Computed values

spin-polarized r2SCAN+rVV10 on geometries relaxed without spin gives a shorted capacitor of polar (Pca21) Hf0.5Zr0.5O2 (001) between O-ended RuO2(100) electrodes (8 cation planes thick, ordered alloy, rutile RuO2 strained to fit the film, abrupt single-domain model, polarization counted from cubic fluorite, with 1/2 O removed and 1/2 N added for each outermost cation at its top interface) (remark: not checked against measurements; an electrode reconstructed; an energy is sensitive to spin) an up-polarity energy with respect to down polarity of 0.36 J/m2.

PBEsol on r2SCAN+rVV10 geometries gives a shorted capacitor of polar (Pca21) Hf0.5Zr0.5O2 (111) between Ru(0001) electrodes (6 cation planes thick, ordered alloy, hcp Ru strained to fit the film, abrupt single-domain model, polarization counted from cubic fluorite, with V in place of all the outermost cations and 1/2 O added for each outermost cation at its top interface) (remark: not checked against measurements) an up-polarity energy with respect to down polarity of -0.47 J/m2.

spin-polarized r2SCAN+rVV10 on geometries relaxed without spin gives a short-circuited Mo(110)/Hf0.5Zr0.5O2(001)/Mo(110) capacitor with a polar Pca2_1 film (8 cation planes thick, ordered alloy, bcc Mo strained to fit the film, abrupt single-domain model, polarization counted from cubic fluorite, with V in place of all the outermost cations and 1/2 O added for each outermost cation at its top interface) (remark: not checked against measurements) an up-polarity energy with respect to down polarity of -0.86 J/m2.

PBEsol with a finer k-mesh on r2SCAN+rVV10 geometries gives the short-circuited TaN(111)/Pca2_1-Hf0.5Zr0.5O2(001)/TaN(111) heterostructure with each electrode terminated by its Ta plane (8 cation planes thick, ordered alloy, rock-salt TaN strained to fit the film, abrupt single-domain model, polarization counted from cubic fluorite, with 1/2 N added for each outermost cation at its top interface) (remark: not checked against measurements; an electrode reconstructed) an up-polarity energy with respect to down polarity of 0.53 J/m2.

PBEsol on r2SCAN+rVV10 geometries gives a slab of Pca2_1 Hf0.5Zr0.5O2(111) in contact on both sides with the (111) surface of short-circuited platinum electrodes (6 cation planes thick, ordered alloy, fcc Pt strained to fit the film, abrupt single-domain model, polarization counted from cubic fluorite, with 1/2 O removed and 1/2 N added for each outermost cation at its top interface) (remark: not checked against measurements; an electrode reconstructed; an energy is sensitive to the k-mesh) an up-polarity energy with respect to down polarity of 0.22 J/m2.

PBEsol with a finer k-mesh on r2SCAN+rVV10 geometries predicts that a shorted capacitor of wurtzite AlN (0001) between Pt(111) electrodes (8 cation planes thick, fcc Pt strained to fit the film, abrupt single-domain model, with 1/3 N removed and 1/3 O added for each outermost cation at its top interface) (remark: not checked against measurements; an electrode reconstructed) has an up-polarity energy with respect to down polarity of 0.20 J/m2.

spin-polarized r2SCAN+rVV10 on geometries relaxed without spin predicts that a shorted capacitor of tetragonal (P4mm) PbTiO3 (001) between RuO2-ended SrRuO3(001) electrodes (17 cation planes thick, ending in PbO, cubic perovskite SrRuO3 strained to fit the film, abrupt single-domain model, with Ca in place of all the outermost cations at its top interface) (remark: not checked against measurements) has an up-polarity energy with respect to down polarity of -0.05 J/m2.